[r²SCAN on HSE06 geometries] diamond (C), substitutional oxygen dopant adjacent to a carbon vacancy, charge 0, spin 1, about C3v symmetry, nucleus: C with 3 C at 1.49 to 1.50 Å, with the most spin, mean of 3 alike (remark: in a test radical the isotropic part was over 25% off the all-electron value): isotropic ¹³C hyperfine coupling a = 147 MHz, axial ¹³C hyperfine coupling b (A∥ = a + 2b) = 28.7 MHz
[scalar-relativistic ωB97M-V] isolated neutral Pd–Ir atom pair, lowest state found, head-on (180° c.m. scattering), c.m. energies (remark: not checked against measurements; lacks spin-orbit coupling, which matters here): distance of closest approach (at 1 eV) = 1.931 Å, distance of closest approach (at 3 eV) = 1.836 Å, distance of closest approach (at 10 eV) = 1.659 Å, distance of closest approach (at 30 eV) = 1.448 Å, distance of closest approach (at 100 eV) = 1.195 Å
[LAK on r²SCAN geometries] amorphous phase of In-Ga-Zn-O with 3:1:2 cation stoichiometry, Zn atom (bonded to 4 O at 1.92 to 2.09 Å), pristine, quenched model 5 (remark: such values missed their lab check; a learned potential made the glass): quadrupole coupling C_Q of ⁶⁷Zn = -22.4 MHz
[DFT-PBEsol] Al3Nb (I4/mmm), Al-Nb divacancy, D022 structure (remark: the same calculation in r2SCAN missed its lab check on diffusion in compounds; a lower path may exist): migration barrier (in the basal plane) = 2.56 eV, activation energy of diffusion, formation plus migration (in the basal plane, stoichiometric crystal at 300 °C) = 6.05 eV, migration barrier (along c) = 3.41 eV, activation energy of diffusion, formation plus migration (along c, stoichiometric crystal at 300 °C) = 6.89 eV, migration barrier counted from the lowest metastable state on its path (along c) = 3.22 eV
[DFT-HSE06] tetragonal O3PbTi, phosphorus at an interstitial site (remark: a lower state may be missing; the host's gap is unsure; this method missed its lab check): transition level above valence band (+3/-1) = 2.47 eV, transition level below conduction band (+3/-1) = 0.67 eV
[HSE06 ΔSCF on r²SCAN+rVV10 geometries] bare, unpassivated amorphous InGaZnO4, C atom (in C4H10Ga; bonded to 2 H, C and Ga; C-C 1.53 Å, C-Ga 1.99 Å) of reacted GaEt3 (split into C4H10Ga (on O) and C2H5 (on Ga)), adsorbed at an areal density of 0.86/nm² (remark: its lab check passed, but had no case like this; one small patch, and a learned potential made the glass; other products may be lower): core-level C 1s binding energy (from the vacuum level of the adsorbate-free surface, calibrated to one measured line) = 289.37 eV
[transition-state theory on rev-vdW-DF2//r²SCAN+rVV10] bare W(110), reaction AlEt3 → C6H14Al* + H* (by C-H scission; AlEt3 = triethylaluminium), 1.13 nm² cell, gas at 10 Pa (remark: this method missed its lab check on sticking probabilities; a lower path may exist; a lower, reacted state exists; with estimated vibrations): Arrhenius activation energy of the reaction from the adsorbed state (250 °C) = 0.30 eV, log10 of the rate constant of the reaction from the adsorbed state in s⁻¹ (250 °C) = 9.8, log10 of the reverse rate constant in s⁻¹ (250 °C) = 3.8, log10 of the reaction probability per collision (250 °C) = 0.0
[r²SCAN+rVV10] V_Se point defect in a suspended InSe monolayer: most stable charge with Fermi level in mid gap = 0.00 e
[r²SCAN-D4/SMD//B3LYP-D4] the aqueous oxidation of the Si-H bond of Si(OH)-H on an edge of a ten-atom cage cut from silicon and capped with H, as on a (100) face (a cluster model of silicon) by H2O2, 3 further explicit waters, etchant at 1 mol/L, an alternative to the lowest path found, multistep oxidation (remark: this method missed its lab check): Gibbs energy barrier at 25 °C (largest rise from the reactants or any minimum reached first) = 100.5 kJ/mol
[DFT-r2SCAN] GaP (F-43m), in tension along [110], other stresses relaxed: transverse strain (along [001], at 1% tensile strain) = -0.4 %, transverse strain (along [001], at 2.5% tensile strain) = -1.1 %, transverse strain (along [001], at 5% tensile strain) = -2.1 %, transverse strain (along [001], at 7.5% tensile strain) = -3.3 %, transverse strain (along [001], at 10% tensile strain) = -4.4 %, transverse strain (along [001], at 12.5% tensile strain) = -5.6 %
[HISS] wurtzite GaN (P63mc), Ga on N's site, net spin 1 μB at charge -1 and 0 μB at charge -2: mass-weighted displacement ΔQ between the charge states (-1/-2) = 1.76 amu^½ Å, largest displacement of an atom between the charge states (-1/-2) = 0.10 Å
[transition-state theory on ωB97M(2)//PBE0-D3(BJ)] gas-phase reaction BCl2(OiPr) → BCl2(OH) + propene (remark: not checked against measurements): log10 of the high-pressure rate constant in s⁻¹ (200 °C) = -12.1, log10 of the high-pressure rate constant in s⁻¹ (300 °C) = -7.6, log10 of the high-pressure rate constant in s⁻¹ (400 °C) = -4.4
[LAK on r²SCAN geometries] amorphous phase of In-Ga-Zn-O with 2:1:2 cation stoichiometry, O atom (bonded to 2 Ga and 2 Zn; to 2 Ga and 1 Zn without the defect; 2.89 Å from the defect) at an O vacancy (charge 0; the missing O was bonded to 1 In and 2 Ga; nearest metals Ga at 1.2 Å, In at 1.9 Å, Ga at 2.1 Å, Ga at 3.3 Å and Zn at 3.4 Å) (remark: such values missed their lab check; a learned potential made the glass; it may ionize in a larger cell): quadrupole coupling C_Q of ¹⁷O = -3.12 MHz
[scalar-relativistic r²SCAN] isolated neutral Li–Cr atom pair, lowest electronic state found, interaction energy divided by the bare nuclear Coulomb repulsion (remark: not checked against measurements): screening function (0.7 Å apart) = 0.0464, screening function (0.8 Å apart) = 0.0331, screening function (0.9 Å apart) = 0.0235, screening function (1 Å apart) = 0.0170, screening function (1.1 Å apart) = 0.0129, screening function (1.2 Å apart) = 0.00987
[r²SCAN + defect scattering theory] Ag (No. 225), fluorine at an interstitial site: residual resistivity in the dilute limit = 3.50 μΩ cm per at.%
[PBEsol ΔSCF on r²SCAN+rVV10 geometries] pristine Ru(0001), C atom (in C5H5Co; bonded to H, 2 C and Co; one of 5 alike) of the adsorbed product of the step Co(C5H5)(CO)* → Co(C5H5)* + CO* (earlier: CoCp(CO)2 dissociates at its bond to CO), adsorbed at an areal density of 0.99/nm² (remark: not checked against measurements; not fully relaxed in its magnetic state; may be in another magnetic state; the product may have lower forms): core-level C 1s binding-energy shift (relative to C bonded to H, 2 C and Co in gaseous CoCp(CO)2, after adding the adsorbate-free surface's work function) = -1.58 eV